{"formula": "a 5-atom Cu cluster on bare RuO2(110)", "case": "lowest heaped or upright form", "xc": "DFT (PBEsol)", "remark": "the slab's magnetism may be an artefact", "minimum Cu-Cu interatomic distance in the cluster [angstrom]": 2.34, "shortest adsorbate–O(surface) distance [angstrom]": 1.88, "Bader net charge on the supported cluster (positive = electron-deficient) [e]": 1.44, "net Hirshfeld spin moment of the cluster [μ_B]": 0.0, "E_adh (vs. isolated cluster at its as-adsorbed geometry, positive if bound) [eV]": 7.94}
{"formula": "Cu_4 on the α-cristobalite SiO2(101) surface, surface Cl concentration 4.9 nm⁻²", "case": "lowest flat-lying form", "xc": "r2SCAN+rVV10", "remark": "the flat form isn't level", "minimum Cu-Cu interatomic distance in the cluster [angstrom]": 2.24, "shortest adsorbate–Cl(surface) distance [angstrom]": 2.30, "Bader net charge on the supported cluster (positive = electron-deficient) [e]": 0.03, "net Hirshfeld spin moment of the cluster [μ_B]": 0.0, "E_adh (vs. isolated cluster at its as-adsorbed geometry, positive if bound) [eV]": 1.41}
{"formula": "a 5-atom Cu cluster on Si(100)-(2×1), with one H on each dimer atom", "case": "lowest flat-lying form", "xc": "r2SCAN+rVV10", "minimum Cu-Cu interatomic distance in the cluster [angstrom]": 2.35, "shortest adsorbate–H(surface) distance [angstrom]": 1.66, "Bader net charge on the supported cluster (positive = electron-deficient) [e]": 0.02, "net Hirshfeld spin moment of the cluster [μ_B]": 0.2, "E_adh (vs. isolated cluster at its as-adsorbed geometry, positive if bound) [eV]": 5.23}
{"formula": "copper cluster (n = 3) on a graphene support", "case": "lowest heaped or upright form", "xc": "r2SCAN+rVV10", "minimum Cu-Cu interatomic distance in the cluster [angstrom]": 2.28, "shortest adsorbate–C(surface) distance [angstrom]": 2.12, "Bader net charge on the supported cluster (positive = electron-deficient) [e]": 0.59, "net Hirshfeld spin moment of the cluster [μ_B]": 0.3, "E_adh (vs. isolated cluster at its as-adsorbed geometry, positive if bound) [eV]": 1.61}
{"formula": "Cu_2 on β-Si3N4(10-10) (4.5 NH2 nm⁻² and 4.5 NH nm⁻²)", "case": "lowest flat-lying form", "xc": "r2SCAN+rVV10", "remark": "may include a change of the surface itself", "minimum Cu-Cu interatomic distance in the cluster [angstrom]": 2.35, "shortest adsorbate–N(surface) distance [angstrom]": 2.11, "Bader net charge on the supported cluster (positive = electron-deficient) [e]": -0.03, "net Hirshfeld spin moment of the cluster [μ_B]": 0.0, "E_adh (vs. isolated cluster at its as-adsorbed geometry, positive if bound) [eV]": 2.34}
{"formula": "a 6-atom Cu cluster on monolayer 1T-PtSe2", "case": "lowest flat-lying form", "xc": "r2SCAN+rVV10", "minimum Cu-Cu interatomic distance in the cluster [angstrom]": 2.34, "shortest adsorbate–Se(surface) distance [angstrom]": 2.34, "Bader net charge on the supported cluster (positive = electron-deficient) [e]": 0.67, "net Hirshfeld spin moment of the cluster [μ_B]": 0.0, "E_adh (vs. isolated cluster at its as-adsorbed geometry, positive if bound) [eV]": 4.51}
{"formula": "a 2-atom Cu cluster on 4H-SiC(0001), with one H on each top Si atom", "case": "lowest heaped or upright form", "xc": "r2SCAN+rVV10", "minimum Cu-Cu interatomic distance in the cluster [angstrom]": 2.22, "shortest adsorbate–H(surface) distance [angstrom]": 1.78, "Bader net charge on the supported cluster (positive = electron-deficient) [e]": 0.01, "net Hirshfeld spin moment of the cluster [μ_B]": 0.0, "E_adh (vs. isolated cluster at its as-adsorbed geometry, positive if bound) [eV]": 1.04}
{"formula": "2-atom Cu cluster on TiN(111), with a full layer of O in the places of the next N, and H on one O in three", "case": "lowest heaped or upright form", "xc": "r2SCAN+rVV10", "remark": "an idealized termination", "minimum Cu-Cu interatomic distance in the cluster [angstrom]": 2.20, "shortest adsorbate–O(surface) distance [angstrom]": 1.87, "Bader net charge on the supported cluster (positive = electron-deficient) [e]": 0.11, "net Hirshfeld spin moment of the cluster [μ_B]": 0.0, "E_adh (vs. isolated cluster at its as-adsorbed geometry, positive if bound) [eV]": 1.61}
{"formula": "copper cluster (n = 2) on a monolayer MoSe2 support", "case": "lowest flat-lying form", "xc": "r2SCAN+rVV10", "minimum Cu-Cu interatomic distance in the cluster [angstrom]": 2.30, "shortest adsorbate–Se(surface) distance [angstrom]": 2.38, "Bader net charge on the supported cluster (positive = electron-deficient) [e]": 0.36, "net Hirshfeld spin moment of the cluster [μ_B]": 0.0, "E_adh (vs. isolated cluster at its as-adsorbed geometry, positive if bound) [eV]": 1.68}